DFT results

DFT-r2SCAN run on Nb12Mn3Sn(111) (Fm-3) finished: work function = 3.92 eV
DFT-r2SCAN run on Sr3RhO5 (Immm) finished: largest atomic moment = 0.40 μB, magnetisation = 0.00 T, lead of parallel spins over the best other order = -13 meV per magnetic atom